Calculated properties

[LAK on r2SCAN geometries] a-In–Ga–Zn–O with cation ratio In:Ga:Zn = 1:2:1, O atom (neighbours Zn at 1.99 Å (which has 4 O), Zn at 2.02 Å (5 O), In at 2.09 Å (5 O), In at 2.11 Å (6 O); 2.61 Å from the defect) at an O vacancy holding one H (charge +1; as H on metal; the missing O was bonded to 1 In and 2 Ga; nearest metals Ga at 1.6 Å, Ga at 2.8 Å, In at 2.8 Å, In at 2.9 Å and Zn at 3.2 Å) (remark: such values missed their lab check; a learned potential made the glass): electric quadrupole coupling constant C_Q of the O-17 nucleus = 2.41 MHz, asymmetry ηQ of the quadrupole coupling tensor = 0.32
[r²SCAN] amorphous InZnO_x (In/Zn = 1/1), O atom (bonded to 1 In and 2 Zn; 3.82 Å from the defect) at an O vacancy holding two H (charge +2; as one H on metal and a hydroxyl; the missing O was bonded to 3 In and 1 Zn; nearest metals Zn at 1.8 Å, In at 2.2 Å, In at 2.3 Å, In at 2.8 Å and In at 3.0 Å) (remark: such values missed their lab check; a learned potential made the glass): electric quadrupole coupling constant C_Q of the O-17 nucleus = 3.34 MHz, asymmetry ηQ of the quadrupole coupling tensor = 0.52
[LAK on r2SCAN geometries] amorphous In-Ga-Zn oxide (In:Ga:Zn = 2:1:2), O atom (bonded to 1 In, 1 Ga and 1 Zn; 3.22 Å from the defect) at an O vacancy (charge +2; the missing O was bonded to 1 In and 3 Zn; nearest metals Zn at 1.9 Å, Zn at 2.4 Å, Zn at 2.4 Å, In at 2.6 Å and Zn at 3.1 Å) (remark: such values missed their lab check; a learned potential made the glass): electric quadrupole coupling constant C_Q of the O-17 nucleus = 4.39 MHz
[HSE06 on r2SCAN geometries] a-In–Ga–Zn–O with cation ratio In:Ga:Zn = 1:4:1, O atom (bonded to 1 In, 1 Ga and 1 Zn; 1.69 Å from the defect) at interstitial H (charge +1; as a hydroxyl; nearest metals Ga at 2.2 Å, Zn at 2.4 Å, Ga at 2.7 Å, In at 2.8 Å and In at 2.9 Å) (remark: such values missed their lab check; a learned potential made the glass): electric quadrupole coupling constant C_Q of the O-17 nucleus = -4.17 MHz
[r²SCAN] amorphous Ga-Zn oxide (Ga:Zn = 2:1), O atom (bonded to 2 Ga and 1 Zn; 3.71 Å from the defect) at interstitial H (charge -1; as a hydroxyl; nearest metals Zn at 2.3 Å, Ga at 2.5 Å, Ga at 3.1 Å, Zn at 3.4 Å and Ga at 3.4 Å) (remark: such values missed their lab check; a learned potential made the glass; metals trap two of the electrons): electric quadrupole coupling constant C_Q of the O-17 nucleus = 5.16 MHz, asymmetry ηQ of the quadrupole coupling tensor = 0.64
[HSE06 on r2SCAN geometries] amorphous In-Ga-Zn oxide (In:Ga:Zn = 1:1:2), O atom (bonded to 2 In and 1 Zn; 3.41 Å from the defect) at an O vacancy holding two H (charge +2; as one H on metal and a hydroxyl; the missing O was bonded to 2 In and 2 Zn; nearest metals Zn at 1.9 Å, In at 2.2 Å, In at 2.5 Å, Zn at 2.6 Å and Ga at 3.3 Å) (remark: such values missed their lab check; a learned potential made the glass): electric quadrupole coupling constant C_Q of the O-17 nucleus = 4.39 MHz
[HSE06 on r2SCAN geometries] amorphous GaZnO_x (Ga/Zn = 1/2), O atom (bonded to 1 Ga and 3 Zn; 3.93 Å from the defect) at interstitial H (charge -1; as H on metal; nearest metals Zn at 1.6 Å, Zn at 1.6 Å, Ga at 3.0 Å, Zn at 3.5 Å and Zn at 3.6 Å) (remark: such values missed their lab check; a learned potential made the glass; usually not the lowest form at this charge; includes a lasting rearrangement of the glass): electric quadrupole coupling constant C_Q of the O-17 nucleus = -1.78 MHz
[HSE06 on r2SCAN geometries] amorphous In-Zn oxide (In:Zn = 5:1), O atom (bonded to 3 In at 2.07 to 2.11 Å), defect-free, quenched sample 6 (remark: such values missed their lab check; a learned potential made the glass): electric quadrupole coupling constant C_Q of the O-17 nucleus = 6.27 MHz
[r²SCAN] amorphous In-Ga oxide (In:Ga = 2:1), O atom (neighbours Ga at 1.83 Å (which has 4 O), In at 2.14 Å (7 O), In at 2.33 Å (5 O); H at 2.24 Å; 2.24 Å from the defect) at an O vacancy holding one H (charge -1; as H on metal; the missing O was bonded to 2 In and 1 Ga; nearest metals Ga at 1.6 Å, In at 1.9 Å, In at 2.4 Å, In at 3.1 Å and Ga at 3.1 Å) (remark: such values missed their lab check; a learned potential made the glass; metals trap two of the electrons, and in HSE06 such forms are almost never as stable as charge +1): electric quadrupole coupling constant C_Q of the O-17 nucleus = 3.19 MHz, asymmetry ηQ of the quadrupole coupling tensor = 0.83
[HSE06 on r2SCAN geometries] a-In–Ga–Zn–O with cation ratio In:Ga:Zn = 10:1:1, O atom (bonded to 4 In at 2.07 to 2.22 Å), defect-free, quenched sample 6 (remark: such values missed their lab check; a learned potential made the glass): electric quadrupole coupling constant C_Q of the O-17 nucleus = 2.74 MHz
[r²SCAN] amorphous GaZnO_x (Ga/Zn = 1/5), O atom (bonded to 1 Ga and 2 Zn at 1.82 to 1.96 Å) (the lower in coupling of 2 such), defect-free, quenched sample 7 (remark: such values missed their lab check; a learned potential made the glass): electric quadrupole coupling constant C_Q of the O-17 nucleus = 5.00 MHz, asymmetry ηQ of the quadrupole coupling tensor = 0.49
[r²SCAN] amorphous InGaO_x (In/Ga = 1/1), O atom (bonded to 2 In and 1 Ga; 3.70 Å from the defect) at interstitial H (charge -1; as a hydroxyl; nearest metals Ga at 2.6 Å, In at 2.6 Å, In at 2.6 Å, Ga at 3.1 Å and In at 3.2 Å) (remark: such values missed their lab check; a learned potential made the glass; it may ionize in a larger cell; metals trap two of the electrons, and in HSE06 such forms are almost never as stable as charge +1; includes a lasting rearrangement of the glass): electric quadrupole coupling constant C_Q of the O-17 nucleus = 4.45 MHz, asymmetry ηQ of the quadrupole coupling tensor = 0.38